Calculated properties

crystal & space group & case & method & formation energy E$_{f}$ [eV] \\
\hline
rhombohedral CdSn$_{3}$Se$_{4}$ & R-3m, rhombohedral & neutral Se-on-Sn antisite defect (site 2 of 2), 32-atom simulation cell, with respect to the elemental phases & r2SCAN & 1.58 \\